DFT results

formula, symmetry, case, functional, remark, result, measured
Mn3AlC, "Cmcm, no. 63", -, r2SCAN meta-GGA, -, maximum local magnetic moment 2.99 μB; magnetic polarization J 1.61 T; modulus of the electron spin polarization P(EF) 35 %; min(E_non-FM) − EFM 47 meV per magnetic atom, "Mn3AlC (Pm-3m): saturation moment per atom 0.756 μB; Mn3AlC (perovskite type, Pm-3m): ordered moment 1.25 μB (for Mn)"
Y3PtC, "Cmcm, no. 63", -, DFT (PBEsol), -, V/N 20.9 Å^3/atom, -
K2LiGdH6, Fm-3m, -, "r²SCAN+U ΔSCF, scaled to measurement", in a strongly distorted host, est. first 4f-to-5d transition energy of Ce(III) in absorption 2.30 eV, -
K4HgCdTe2, R-3m, -, r²SCAN+rVV10, -, ρ 4.32 g/cm³; energy relative to competing phases 100 meV/atom; cohesive energy per atom 2.16 eV atom⁻¹, -
Ca3La2Ni6, "R-3m, no. 166", -, "a learned potential, on a structure that the potential relaxed and DFT didn't", -, "mean atomic volume of the structure optimised with a machine-learned potential and not with DFT 23.49 Å^3/atom; ΔEf with both energy and relaxation from an ML potential instead of DFT -0.187 eV atom⁻¹; machine-learned force field energy above the hull of competing phases (MLFF-optimised geometry, not optimised by DFT) 36 meV/atom", -
Ba4Nb3O12, "P63mc, no. 186", -, r2SCAN meta-GGA, the magnetic order is undecided, maximum local magnetic moment 0.11 μB; magnetic polarization J 0.04 T; modulus of the electron spin polarization P(EF) 96 %, -
copper selenate (CuSeO4), "P-1, no. 2", -, r²SCAN+U+rVV10, -, computed minimum direct energy gap 2.60 eV, -
Sn4B2O11, "P-1, no. 2", -, r2SCAN meta-GGA, -, G-modulus 70 GPa; E-modulus 184 GPa, -
Al2Hf5N3, "R-3m, no. 166", dilute solid solution of oxygen, r2SCAN meta-GGA, -, enthalpy of solution of O substituting for N -4.54 eV; enthalpy of solution of O substituting for N at the solubility limit 0.95 eV; volume change per O atom substituting for N 0.1 Å³, -
SrPbGaTaO6, "R3, no. 146", -, r2SCAN meta-GGA, -, ΔEf -2.58 eV atom⁻¹, -
LaY2In3O9(11-20), "P63cm, no. 185", -, r2SCAN meta-GGA, "on (11−20), O next to In, H to O", r2SCAN dissociative adsorption energy of H2O (adjacent fragments) -1.67 eV, -
LiMgSn2Ta3WO16, P1, -, r2SCAN meta-GGA, -, magnetic moment 0.00 μ_B/atom, -
Hg11Cd9Te4S16, "P-4, no. 81", -, r²SCAN+rVV10, -, V/N 26.9 Å^3/atom, -
Ti2SnB3(0001), "P-3m1, no. 164", -, r2SCAN meta-GGA, -, vacuum work function 4.81 eV, -
AlSi29C29N, "P31m, no. 157", -, r2SCAN meta-GGA, -, ΔEf -0.31 eV atom⁻¹, -
Na3CuNb2Sb2O12, "P-1, no. 2", -, r2SCAN meta-GGA, -, ρ 4.71 g/cm³; energy relative to competing phases 27 meV/atom; cohesive energy per atom 5.06 eV atom⁻¹, -